- Ir8As23S (Pm): DFT-r2SCAN formation energy per atom -0.5 eV/atom
- GeSiSe3 (P21/c, monoclinic): optB86b-vdW magnetic moment 0.0 Bohr magnetons per atom
- PbMg16Cd7Te8Se16 (Pm, monoclinic), (1 1 -1) face: DFT-r2SCAN surface formation energy 0.4 J m-2
- RhSiS3 (R-3, rhombohedral): r2SCAN+rVV10 mass density 4.11 g/cm^3, ΔE vs. competing phases 117 meV per atom, cohesive energy 4.57 eV/atom
- LuAP (LuAlO3), (1 0 0) face, atoms: as cut: band alignment in G0W0 (on r2SCAN's bands) E_vac − E_VBM at the G0W0 level 9.61 eV, EA (G0W0) 0.75 eV
- Hf5Pb3B (P63/mcm), (10-10) surface: RPBE (remark: on (10−10), next to Hf) DFT-RPBE H2O dissociation barrier relative to the adsorbed molecule 0.55 eV, RPBE transition-state energy for H2O dissociation -0.011 eV
- Rb2Ga2B2P4O16(OH)2 (P1, triclinic): DFT-r2SCAN mass density 3.58 g/cm^3, ΔE vs. competing phases 11 meV per atom, cohesive energy 5.28 eV/atom
- FeB-type HfB (Pnma), dilute Bi solute: DFT-r2SCAN solution enthalpy ΔH_sol of bismuth 3.84 eV, E_sol(Bi) at the solubility limit 4.49 eV, V(cell with one Bi solute) − V(pristine cell) 21.6 Å³
- Ti2MoPb (P4/mmm, tetragonal): r2SCAN+rVV10 K_0 143 GPa
- HfPtZn (Pnma, orthorhombic), neutral zinc vacancy (VZn), Zn-rich limit: DFT-r2SCAN formation enthalpy 1.5 eV
- LaScCu2Si2 (P-3m1, trigonal), (01-13) face: DFT-r2SCAN surface formation energy 1.4 J m-2
- In3AsSe3 (Cm, monoclinic): DFT-HSE06 calculated E_g 0.9 eV